Computed values

lithium carbonate (Cmc21, orthorhombic) | r2SCAN, of the electrons alone, at long wavelengths | n: 1.549 | Δn: 0.122; vs experiment: Li2CO3 (monoclinic, C2/c): refractive index 1.43 (at 589 nm, lower of two listed values)
YIrGa (Pnma, orthorhombic) | r²SCAN | mean atomic volume: 19 Å^3/atom
K4H3(OH) (Fmm2, orthorhombic) | the Bethe-Salpeter equation (on r2SCAN's bands) | lowest singlet exciton binding energy from the Bethe–Salpeter equation: 1.242 eV | energy of the first bright exciton relative to the lowest singlet exciton: 0.000 meV | total oscillator strength of the lowest bright exciton: 2.83 per nm³ | lowest bright exciton oscillator strength for optimally polarised light: 8.5 per nm³ | singlet–triplet energy gap ΔEST: 611.7 meV
La2H5 (P4/nmm, tetragonal) | r2SCAN+rVV10, from the Fermi surface | mean plasma frequency: 2.59 eV